Calculated properties

Within PET-OMAD-S (machine-learned potential), Sr4PdAu7Sn2Ge6 (I-42m, #121) is found to have a vt (polycrystal) of 1.592 km s⁻¹ and a Debye temperature ΘD from the average sound velocity of 191.7 K.
Within HSE06 hybrid DFT, Au on the Os site (Au(Os)) in GdOs2Si2 (gadolinium osmium silicide) (I4/mmm, #139) (1 in 10) is found to have an average DOS within approximately ±0.4 eV of the Fermi level of 0.330 states/eV per atom, a spin polarization around the Fermi energy of -4.22 %, a total spin moment per cell of 35.87 μB and a max. atomic spin moment ms of 7.121 μB.
Within MACE-MPA-0 (machine-learned potential), intermetallic FeCo3Ga2 (P-3m1, #164) is found to have a compression modulus of 195 GPa.
The (11-20) surface of MgPb2SSe2 (P3m1) (4.1 Å film) was studied in HSE06 hybrid DFT, where its γ_surf equals 0.2 J/m2.
The (010) face of HfW2RuO8 (hafnium tungsten ruthenium oxide) (Cmm2, #35) (10.3 Å film) was studied in PET-OMAD-S (machine-learned potential), where its γ_surf equals 1.0 J/m2.
Within DFT-LDA, Zn on the Ir site (Zn(Ir)) (8-fold site) in intermetallic Ir2PtNiAl4 (P4mm, #99) (1 in 8) (remark: doubtful: it includes the strain energy of another functional's geometry) is found to have a substitutional energy of 2.1 eV.
Within DFT (PBEsol), Li3Tl12S2F13 (P1, #1) (close pair) is found to have a computed maximum gap around the Fermi energy of 1.734 eV and a computed occupied-unoccupied gap of 1.734 eV.
Within r2SCAN meta-GGA, a (001)-oriented film of Ti2MoGe2Si4 (about 13 Å thick (on the ordered crystal's own axes), with Sn for the outermost Si) (remark: doubtful) is found to have a work function of 3.6 eV.
intermetallic Ti2Pt2Co3Cu (Pm, #6) was studied in PET-OMat-S (machine-learned potential), where its V/N equals 13 Å³ per atom.
Within vdW-DF-cx, the (010) face of MnGa2O4 (manganese gallium oxide) (C2/m, #12) (7.5 Å film) (remark: not the ground state) is found to have a max. atomic spin moment ms of 4.539 μB.
Within r2SCAN meta-GGA, intermetallic ScPt5 (P6/mmm, #191) is found to have a calculated density of 16.08 g/cm3, a mean nearest-neighbour (NN) spacing of 2.705 Å, a unit-cell parameter a of 5.220 Å, a length of lattice vector c of 4.466 Å and an average bond length from Pt to its 6 closest atoms of 2.660 Å.
Within MACE-MPA-0 (machine-learned potential), Ba2SnBiO6 (Fm-3m) is found to have a compression modulus of 113 GPa.
Within r2SCAN meta-GGA, intermetallic Hf3Zr2Mn (Cmmm, #65) is found to have an enthalpy of formation of 0.0 eV per atom.
The (110) face of BaPdZnSb2 (barium palladium zinc antimonide) (P4/nmm, #129) (9.5 Å film) was studied in DFT (PBEsol), where its mean nearest-neighbour (NN) spacing equals 2.818 Å, its distance between the top and bottom atomic planes of the slab equals 7.349 Å and its shortest interatomic distance equals 2.594 Å.
Within PBEsol+D3, BaS3 (barium sulfide) (Aea2, #41) is found to have an enthalpy of formation of -1.3 eV per atom.
Within DFT (PBEsol), MnFeHfSi2 (manganese iron hafnium silicide) (I-4m2, #119) is found to have a net magnetization of 0.6 μB per atom.